Calculated properties

r²SCAN run on SnGe in Imm2, uniaxially strained by +3.6% along [010] finished: maximum first-shell Sn–neighbour separation r_max = 2.791 Å, mean transverse strain ε_trans = -0.840 %
PBE+D4 run on In4P2AsSb in Pmm2 finished: atomic volume = 28.8 A^3/atom